Computed values

* interstitially incorporated Ru in amorphous Al₃O₃N, total charge +4, E_F halfway between the band edges, sample mean over cells with the metal at each cell's lowest-energy site: r2SCAN+rVV10 on r2SCAN geometries (remark: not checked against measurements; a learned potential made the glass) heat of solution relative to bulk Ru 6.70 eV, incorporation energy relative to an isolated Ru atom 0.03 eV
* Ta₂O₅ in the amorphous state, one H2 molecule, site of lowest insertion energy in one supercell, nearest atom of the unperturbed glass 2.59 Å from its center, tightest contact H–O 2.36 Å: rev-vdW-DF2 on r2SCAN+rVV10 geometries (remark: not checked against measurements; a learned potential made the glass) energy of solution from the gas phase (negative if energetically favourable) -0.06 eV